Calculated properties

MoCoP in P-62m was studied in SOGGA, where its DOS near E_F (about ±0.2 eV) equals 0.717 states/eV per atom.

intermetallic Ti2WAu in Ama2 was studied in BEEF-vdW (remark: doubtful: the average over energy may be far from the value at the Fermi level itself, and can even change the other way), where its DOS near E_F (about ±0.2 eV) equals 0.786 states/eV per atom.

Within PBEsol+SOC, intermetallic CoNi2Ga in P4/mmm (-3% uniaxial strain along [001]) is found to have a DOS near E_F (about ±0.2 eV) of 1.268 states/eV per atom, a largest atomic spin magnetic moment of 1.364 μB and a maximum on-site orbital magnetic moment (absolute value) of 0.110 μB.

Within LAK, WGeSi in P4/mmm is found to have a DOS near E_F (about ±0.2 eV) of 0.104 states/eV per atom.

NbNi5 in F-43m (at 2 GPa) was studied in HSE, where its DOS near E_F (about ±0.2 eV) equals 0.435 states/eV per atom.

Within rVV10, intermetallic TaRh2 in Cmmm (+0.8% biaxial strain in the (001) plane) is found to have a DOS near E_F (about ±0.2 eV) of 0.490 states/eV per atom.

Within r2SCAN-L, intermetallic MgScAu2 in Fm-3m is found to have a DOS near E_F (about ±0.2 eV) of 0.533 states/eV per atom and a ⟨v_F⟩ of 7.048 10⁵ m/s.

intermetallic CoPdNi4 in Cmmm (+2.25% biaxial strain in the (001) plane) was studied in HISS (remark: doubtful: the cell isn't fully relaxed), where its DOS near E_F (about ±0.2 eV) equals 0.293 states/eV per atom, its degree of spin polarisation around E_F equals -30.02 %, its largest atomic spin magnetic moment equals 2.166 μB, its E_strained − E_unstrained equals 47.56 meV/atom and its ⟨σ_∥⟩ (tension positive) equals 2.835 GPa.

Within r2SCAN+SOC, intermetallic TaNbSn in I4mm is found to have a DOS near E_F (about ±0.2 eV) of 0.412 states/eV per atom and a ⟨v_F⟩ of 4.768 10⁵ m/s.

Ti2ZnN in P63/mmc (+2.4% uniaxial strain along [1-100]) was studied in GGA-PBEsol, where its DOS near E_F (about ±0.2 eV) equals 0.498 states/eV per atom, its E_strained − E_unstrained equals 6.051 meV/atom and its uniaxial stress (tension positive) equals 6.410 GPa.

ScCoC2 (scandium cobalt carbide) in Amm2 was studied in GGA-PBEsol, where its DOS near E_F (about ±0.2 eV) equals 0.393 states/eV per atom, its modulus of rigidity (Hill average) equals 105.9 GPa, its E_Hill equals 269.4 GPa, its direction-averaged ω_p equals 2.985 eV, its ρ_0λ averaged over transport directions equals 17.00 10⁻¹⁶ Ω m² and its VRH Poisson's ratio equals 0.272.

Within OFR2, Zr2S (zirconium sulfide) in P6_3/mmc is found to have a DOS near E_F (about ±0.2 eV) of 0.417 states/eV per atom.

TiSnS2Se2 in Pm (at 4 GPa) was studied in TM, where its DOS near E_F (about ±0.2 eV) equals 0.229 states/eV per atom.

intermetallic Zr2MoPt in Fm-3m was studied in r²SCAN, where its DOS near E_F (about ±0.2 eV) equals 0.380 states/eV per atom and its ⟨v_F⟩ equals 4.416 10⁵ m/s.

When Fe (γ (fcc)) is measured, the ordered moment is 0.7 μB (for Fe, precipitates in fcc copper, 1.5-4.6 K, neutron diffraction). Within revTPSS, omega-elemental iron in P6/mmm is found to have a DOS near E_F (about ±0.2 eV) of 0.994 states/eV per atom, a ⟨v_F⟩ of 2.951 10⁵ m/s, a degree of spin polarisation around E_F of -43.12 % and a largest atomic spin magnetic moment of 2.559 μB.

intermetallic Sc5Co4Fe in P4/mmm was studied in r²SCAN, where its DOS near E_F (about ±0.2 eV) equals 0.529 states/eV per atom, its degree of spin polarisation around E_F equals -9.61 % and its largest atomic spin magnetic moment equals 2.765 μB.

LaGa2AlSb4 (lanthanum gallium aluminum antimonide) in C2/m (on the lattice of InGa2AlSb4) was studied in vdW-DF-C09, where its DOS near E_F (about ±0.2 eV) equals 0.491 states/eV per atom.

Mo3STe5 in P3m1 was studied in rVV10, where its DOS near E_F (about ±0.2 eV) equals 0.455 states/eV per atom, its modulus of rigidity (Hill average) equals 20.78 GPa, its E_Hill equals 53.17 GPa, its C11 equals 115.9 GPa, its C12 equals 9.14 GPa and its C13 equals 24.10 GPa.

PdGe (palladium monogermanide) in P2_13 was studied in DFT-LDA (remark: doubtful: the average over energy may be far from the value at the Fermi level itself, and can even change the other way), where its DOS near E_F (about ±0.2 eV) equals 0.293 states/eV per atom.

intermetallic Al4La in I4/mmm was studied in DFT-LDA, where its DOS near E_F (about ±0.2 eV) equals 0.537 states/eV per atom.

Within DFT-LDA, intermetallic YV2Ga2 in I4/mmm (at 15 GPa) is found to have a DOS near E_F (about ±0.2 eV) of 0.915 states/eV per atom.

Within r²SCAN, Al4NAs3 in Amm2 is found to have a DOS near E_F (about ±0.2 eV) of 0.071 states/eV per atom.

Within DFT-LDA, Ni4MgSb (nickel magnesium antimonide) in C2/m (on the lattice of Ni4ZnSb) is found to have a DOS near E_F (about ±0.2 eV) of 0.641 states/eV per atom.

RuSi2 (ruthenium silicide) in I4/mcm was studied in DFT-LDA, where its DOS near E_F (about ±0.2 eV) equals 0.421 states/eV per atom.